Computed values

Nb3WO8 in Pm-3m / PBEsol+DMFT / largest long-lived d-shell local moment in the paramagnetic state: 1.446 μB / largest instantaneous d-shell moment m_inst: 1.894 μB / quasiparticle mass renormalization: 3.297
iron nickel selenide FeNi2Se4 in C2/m, No. 12 / PBEsol+DMFT / largest long-lived d-shell local moment in the paramagnetic state: 2.246 μB / largest instantaneous d-shell moment m_inst: 2.619 μB
CuMnSb in P4/nmm / PBEsol+DMFT / largest long-lived d-shell local moment in the paramagnetic state: 2.587 μB / largest instantaneous d-shell moment m_inst: 3.001 μB
FeRuPt4 in Cmmm / PBEsol+DMFT / largest long-lived d-shell local moment in the paramagnetic state: 2.526 μB / largest instantaneous d-shell moment m_inst: 2.785 μB